Simulation summary

When N diffusion along the Σ13 (320)[001] symmetric tilt grain boundary in fcc Cu is calculated with GGA-PBEsol (remark: the same calculation in r2SCAN missed its lab check), the migration barrier of the interstitial N (along [001]) is 0.70 eV and the migration barrier of the interstitial N (along [2-30]) is 1.34 eV.